Calculated properties

compound & system & method & remark & energy relative to the polar orthorhombic Pca2_1 film [meV per formula unit] \\
\hline
non-polar orthorhombic HfO$_2$ (space group Pbcn) & film constrained in plane to the (001) net of the polar phase, biaxially strained by -3%, in its own energetically favored orientation & RPA@r2SCAN on r2SCAN+rVV10 geometries & not checked against measurements & -6.0 \\